First-principles data

AuGeBi in C2 by r2SCAN+rVV10 → imaginary part of the dielectric constant due to interband transitions at 3 eV 18, imaginary part of the dielectric constant due to interband transitions at 5 eV 6.6
Hf3PdS6 in R-3 by DFT-r2SCAN → imaginary part of the dielectric constant due to interband transitions at 3 eV 6.5, imaginary part of the dielectric constant due to interband transitions at 5 eV 5.6
PtSrTe in P6_3/mmc by r2SCAN+rVV10 → imaginary part of the dielectric constant due to interband transitions at 3 eV 9.4, imaginary part of the dielectric constant due to interband transitions at 5 eV 5.2
BiAu5Mg in P4/mmm by DFT-r2SCAN → imaginary part of the dielectric constant due to interband transitions at 0.5 eV 165, imaginary part of the dielectric constant due to interband transitions at 0.75 eV 95, imaginary part of the dielectric constant due to interband transitions at 1 eV 46, imaginary part of the dielectric constant due to interband transitions at 1.25 eV 23, imaginary part of the dielectric constant due to interband transitions at 1.5 eV 17, imaginary part of the dielectric constant due to interband transitions at 2 eV 13
Sc6AsS4 in Cmcm by DFT-r2SCAN → imaginary part of the dielectric constant due to interband transitions at 0.5 eV 70, imaginary part of the dielectric constant due to interband transitions at 0.75 eV 45, imaginary part of the dielectric constant due to interband transitions at 1 eV 35, imaginary part of the dielectric constant due to interband transitions at 1.25 eV 25, imaginary part of the dielectric constant due to interband transitions at 1.5 eV 15, imaginary part of the dielectric constant due to interband transitions at 2 eV 8.7
Gd2Pd6Si in R-3m by DFT-r2SCAN → imaginary part of the dielectric constant due to interband transitions at 3 eV 13, imaginary part of the dielectric constant due to interband transitions at 5 eV 7.2
La2Cu2Zn3 in C2/m by DFT-r2SCAN → imaginary part of the dielectric constant due to interband transitions at 3 eV 8.0, imaginary part of the dielectric constant due to interband transitions at 5 eV 6.5
La8SnBi4Te3 in R-3m by r2SCAN+rVV10 → imaginary part of the dielectric constant due to interband transitions at 3 eV 11, imaginary part of the dielectric constant due to interband transitions at 5 eV 9.2
AlGaRh2 in Fm-3m by DFT-r2SCAN → imaginary part of the dielectric constant due to interband transitions at 3 eV 12, imaginary part of the dielectric constant due to interband transitions at 5 eV 4.6
filled skutterudite Co4LaP12 by DFT-r2SCAN → imaginary part of the dielectric constant due to interband transitions at 0.5 eV 70, imaginary part of the dielectric constant due to interband transitions at 0.75 eV 34, imaginary part of the dielectric constant due to interband transitions at 1 eV 9.5, imaginary part of the dielectric constant due to interband transitions at 1.25 eV 8.0, imaginary part of the dielectric constant due to interband transitions at 1.5 eV 5.6, imaginary part of the dielectric constant due to interband transitions at 2 eV 7.2
HfRhGa in P-62m by DFT-r2SCAN → imaginary part of the dielectric constant due to interband transitions at 3 eV 18, imaginary part of the dielectric constant due to interband transitions at 5 eV 12
PtTiZr2 in P4/mmm by DFT-r2SCAN → imaginary part of the dielectric constant due to interband transitions at 3 eV 11, imaginary part of the dielectric constant due to interband transitions at 5 eV 11
Zn4PtIrLa2 in Amm2 by DFT-r2SCAN → imaginary part of the dielectric constant due to interband transitions at 0.5 eV 53, imaginary part of the dielectric constant due to interband transitions at 0.75 eV 36, imaginary part of the dielectric constant due to interband transitions at 1 eV 28, imaginary part of the dielectric constant due to interband transitions at 1.25 eV 24, imaginary part of the dielectric constant due to interband transitions at 1.5 eV 20, imaginary part of the dielectric constant due to interband transitions at 2 eV 18
ZnAgLi2F8 in Cmmm by DFT-r2SCAN → imaginary part of the dielectric constant due to interband transitions at 3 eV 2.3, imaginary part of the dielectric constant due to interband transitions at 5 eV 0.98
CuY4S2 in Cmcm by DFT-r2SCAN → imaginary part of the dielectric constant due to interband transitions at 3 eV 5.8, imaginary part of the dielectric constant due to interband transitions at 5 eV 6.1
Pt5Pd2P2 in P-1 by DFT-r2SCAN → imaginary part of the dielectric constant due to interband transitions at 3 eV 14, imaginary part of the dielectric constant due to interband transitions at 5 eV 7.8